amorphous indium-zinc oxide (2:1 In:Zn), In atom (bonded to 5 O at 2.08 to 2.21 Å), defect-free, quenched sample 2 by LAK on r2SCAN geometries (remark: such values missed their lab check, which had only other elements; a learned potential made the glass) → ¹¹⁵In NQCC (C_Q) 211 MHz